At the level of a dielectric-dependent hybrid + spin-orbit coupling, the LaLuO$_3$/KNbO$_3$ heterojunction on SrZr$_{0.75}$Hf$_{0.25}$O$_3$(001) (remark: the hole barrier from the first layer into the second missed its lab check) shows a valence-band edge of the first layer above that of the second layer of -0.202 eV.
According to r2SCAN+rVV10 with HSE06 band edges, TaB$_2$(10-11) on a rhombohedral GeTe(11-20) substrate (remark: this method failed a lab check: a barrier's change between two metals on one substrate) has a barrier height Φ$_{Bp}$ of -0.04 eV.
At the DFT-r2SCAN level, Yb$_2$Ra$_3$O$_5$Te [P4/mmm] shows a V/N of 21.6 Å^3/atom.
At the DFT-r2SCAN level, V$_2$Ti$_2$N$_3$ [C2/m] shows an elastic tensor component C$_{25}$ of 6.4 GPa and an elastic tensor component C$_{35}$ of 10.1 GPa.
At the DFT-r2SCAN level, C15b Ni$_4$MgY shows a magnetic ordering (Curie) temperature of 37 K, a magnetic ordering temperature in the mean-field approximation of 50 K, a Curie-Weiss temperature θ$_{CW}$ of 50 K and a spin-wave bandwidth of 286 meV.
According to DFT-r2SCAN, beta-GaNaO$_2$ (remark: signs depend on the cell's orientation) has a second-order NLO tensor element d$_{31}$ of -0.20 pm/V, a second-order NLO tensor element d$_{33}$ of -0.16 pm/V and a second-order NLO tensor element d$_{32}$ of -0.11 pm/V.
At the r2SCAN+rVV10 level, Ba2SrCu [Cmcm] shows an occupation n_5p per Ba atom of 6.0, a band center ε_5p − E$_F$ of occupied Ba states of -14.46 eV, an occupation n_3d per Cu atom of 9.9 and a band center ε_3d − E$_F$ of occupied Cu states of -2.76 eV.
According to DFT-r2SCAN, NbP$_2$O$_7$ [P2$_1$] has a Nb RMS displacement per axis at 0 K of 0.034 Å, a P RMS displacement per axis at 0 K of 0.042 Å and an O RMS displacement per axis at 0 K of 0.061 Å.
At the DFT-r2SCAN level, MgNi3B [Pm-3m] shows a bulk/shear modulus ratio of 2.27 and a transverse sound velocity of 3.39 km/s.
At the DFT-r2SCAN level, Hf2FeCoIr2In2 [P-4m2] shows a net magnetization of 0.071 T and a spin polarization of the density of states at the Fermi level of -8 %.
According to r2SCAN with HSE06 band edges, an O monovacancy in GaCdON [Pca2$_1$] (remark: further charges may be stable) has an E$_c$ − ε(0/+2) of 0.65 eV.
At the DFT-r2SCAN level, Tl$_3$HgNa$_4$ [P-4m2] shows a mercury electric field gradient (V$_{zz}$) of -3.47 ×10²¹ V/m², an asymmetry parameter of the electric field gradient at Hg of 0.00, a magnitude of e²qQ/h at the Hg site of 32.5 MHz and a highest-frequency Hg NQR line of 16.3 MHz.
According to r2SCAN+rVV10, AuCs$_3$Cl [P2$_1$/m] has a NN Cs–Cl separation of 3.45 Å and a NN Cs–Au separation of 3.54 Å.
According to DFT-r2SCAN, SrAu4Ge2 [C2/m] has a magnitude of e²qQ/h at the Au site of 292 MHz and a highest-frequency Au NQR line of 147 MHz.
According to DFT-r2SCAN, Bi3SbO7 [P-1] has a m$_{pol}$ (holes) of 9.7 m₀.
At the DFT-r2SCAN level, the 193Ir Mössbauer parameters of Ir$_2$MgSc [P4/mmm] shows a nuclear quadrupole splitting of Ir of -0.04 mm/s.
According to DFT-r2SCAN, PdAgF$_6$ [P-1] has an effective hole mass along a direction tilted 23° from the normal to the b–c plane of 8.9 m₀ and a hole eff. mass (9° from [111]) of 15 m₀.
At the DFT-r2SCAN level, AlAu$_3$V [P-1] shows an asymmetry parameter of the electric field gradient at V of 0.20.
According to r2SCAN with HSE06 band edges, Ag vacancy in AgMg2GaS4 [I-42m] (remark: further charges may be stable) has a reorganization energy for electron capture by the q = 0 defect of 0.52 eV, a mean phonon energy of the q → q − 1 electron-capture transition with q = 0 of 28 meV, a HR factor S, lower limit (e⁻ capture, charge state 0) of 18.3, a classical electron capture barrier ΔE$_b$ (initial charge 0) of 2.31 eV, an emission peak energy for radiative electron capture in charge state 0 of 2.18 eV and a PL FWHM (300 K, electron capture, initial charge 0) of 0.40 eV.
At the DFT-r2SCAN level, Sn$_2$Ba$_6$P [P2$_1$/c] shows a NN Ba–P separation of 3.08 Å and a NN Ba–Sn separation of 3.51 Å.
At the r2SCAN+rVV10 level, UBi$_2$Na$_3$Se$_6$ [C2/m] shows a Bader partial charge averaged over Na sites of 0.86 e, a Bader partial charge averaged over Bi sites of 1.17 e, a Bader partial charge averaged over U sites of 1.84 e and a Bader partial charge averaged over Se sites of -1.13 e.
At the r2SCAN+rVV10 level, HfGe$_2$(001) deposited on SiO$_2$(100) (I-42d) (remark: this method failed a lab check: work of separation) shows a work of interfacial separation of 0.72 J/m².
According to DFT-r2SCAN, Ir$_2$RhMg$_3$Y$_3$ [P-62m] has a lowest bulk plasmon energy of 12.05 eV and a hyperbolic bandwidth of 0.00 eV.
According to r2SCAN + spin-orbit coupling, AlMnCr$_2$ [Immm] has a μ$_{orb}$ of Cr (spins ∥ a) of -0.010 Bohr magnetons, a μ$_{orb}$ of Mn (spins ∥ a) of 0.009 Bohr magnetons, an orbital moment μ$_L$ of Cr for spins parallel to the c axis of -0.011 Bohr magnetons and an orbital moment μ$_L$ of Mn for spins parallel to the c axis of 0.012 Bohr magnetons.
At the DFT-r2SCAN level, a neutral Ir monovacancy in IrMnZrHf [F-43m] (Ir-rich limit) (remark: ends as Mn on Ir's site beside a vacancy of Mn) shows a defect formation energy of 2.35 eV.
According to r2SCAN+rVV10, Hg$_2$MgTe$_3$ [Cc] has a phonon free energy F$_{ph}$(100 K) of 8 meV atom⁻¹.
According to DFT-r2SCAN, the 193Ir Mössbauer parameters of Ir$_2$Rh$_3$Co$_4$ [C2/m] has a nuclear quadrupole splitting of Ir of 0.74 mm/s, an iridium electric field gradient (V$_{zz}$) of 4.78 ×10²¹ V/m² and an asymmetry parameter of the electric field gradient at Ir of 0.19.
At the DFT-r2SCAN level, the 193Ir Mössbauer parameters of IrNi$_6$Co$_2$ [C2/m] shows a nuclear quadrupole splitting of Ir of 0.71 mm/s, an iridium electric field gradient (V$_{zz}$) of 4.31 ×10²¹ V/m² and an asymmetry parameter of the electric field gradient at Ir of 0.69.
At the r2SCAN + spin-orbit coupling level, AlZnNi$_6$ [P-6m2] shows an anisotropy constant K of -0.36 MJ/m³ and a magnetocrystalline anisotropy (MCA) of -0.033 meV per magnetic atom.
At the r2SCAN+U level, RbEuBr3 [I4/mcm] shows a Curie-Weiss temperature θ$_{CW}$ of -5.2 K.
According to r2SCAN+rVV10 with HSE06 band edges, Mn on Zn's site in AgZnInSe3 [Cm] (in the growth that favours it most) has an E$_{form}$ at the VBM (q = +1) of 0.51 eV and an E$_{form}$ at the VBM (q = 0) of 0.08 eV.
At the DFT-r2SCAN level, Ga in dilute solid solution in NbO [Pm-3m] (remark: it replaces Nb) shows a vacancy–solute binding energy at the most strongly binding neighbor site of 0.96 eV.